First-principles data

According to r2SCAN, the (22-43) surface of NbGe2 [P6222] has a work function of 4.38 eV.
According to r2SCAN, a (103) slab of TcCo2In4 [#123] has a work function of 4.16 eV.
According to r2SCAN, a (130) slab of Ti4CuN2 [#63] has a work function of 3.85 eV.
At the r2SCAN level, a (100) slab of half-Heusler MgCuSb shows a work function of 4.00 eV.
According to r2SCAN, a (010) slab of TaMo3 [#71] has a work function of 4.57 eV.
At the r2SCAN level, a (103) slab of IrCu2Ga7 [#128] shows a work function of 4.52 eV.
At the r2SCAN level, a (110) slab of Ni3PtAl4 [#123] (no spin) shows a work function of 4.87 eV.
At the r2SCAN level, a (110) slab of Sc5OsZn4 [#123] shows a work function of 3.96 eV.
At the r2SCAN level, the (100) surface of Hf2AlGe3 [Amm2] shows a work function of 4.37 eV.
At the r2SCAN level, a (010) slab of Ti3CuO [#63] shows a work function of 3.80 eV.
At the r2SCAN level, a (211) slab of Nb6RhPd [#200] shows a work function of 3.93 eV.
At the r2SCAN level, a (001) slab of CaSc4Au5 [#123] shows a work function of 2.46 eV.
According to r2SCAN+rVV10, a (10-11) slab of SrGe2 [#164] has a work function of 3.45 eV.
According to r2SCAN, the (10-13) surface of PrPdSb [P63/mmc] has a work function of 2.99 eV.
At the r2SCAN level, a (101) slab of Ag3Cd2 [#12] shows a work function of 3.83 eV.
At the r2SCAN level, a (312) slab of CuAl2-type Cr2B (no spin) shows a work function of 4.59 eV. As measured, Cr2B (phase not stated) has a work function of 2.58 eV (298 K).
According to PBEsol, the (130) surface of CaCuIn2 [Cmcm] has a work function of 3.63 eV.
At the r2SCAN level, a (211) slab of Ca2PbGe2 [#127] shows a work function of 3.67 eV.
At the r2SCAN level, a (010) slab of ordered Hf2Cd0.5Zn0.5 [#65] shows a work function of 4.07 eV.
At the r2SCAN level, a (102) slab of Nb4NiSi [#124] (no spin) shows a work function of 3.82 eV.
According to r2SCAN, the (01-12) surface of Co3Al2Si [P-3m1] has a work function of 4.81 eV.
At the r2SCAN level, a (201) slab of Y3Pt4Ge6 [#11] shows a work function of 3.71 eV.
According to r2SCAN, a (20-21) slab of hexagonal Mn3Ge has a work function of 4.21 eV.
According to r2SCAN, the (100) surface of Li4MgHg3 [Immm] has a work function of 3.27 eV.
At the r2SCAN level, a (111) slab of Zr3Si [#86] shows a work function of 3.53 eV.
According to r2SCAN, the (001) surface of Ba5SiI4 [I4/m] has a work function of 1.72 eV.
According to r2SCAN+rVV10, a (112) slab of La4Co [#141] (no spin) has a work function of 2.67 eV.
According to r2SCAN, a (10-12) slab of Sc3P2Te [#194] has a work function of 2.90 eV.
At the r2SCAN+rVV10 level, a (111) slab of CsCl-type ScAl shows a work function of 3.98 eV.
According to r2SCAN, a (110) slab of Mn2CoSn3 [#65] has a work function of 4.33 eV.
According to r2SCAN, a (001) slab of MgPd5Te [#123] has a work function of 4.93 eV.
According to r2SCAN, a (10-12) slab of Ta3GeC2 [#194] has a work function of 3.95 eV.